DFT results

[B3LYP-D4/C-PCM with no outer waters] [Au(NH3)(OH)(H2O)2]2+ cation in aqueous media, singlet, square-planar structure: oxygen–hydrogen bond length for the most positive hydrogen = 0.978 Å, ZPE = 274.9 kJ/mol, ligancy of Au = 4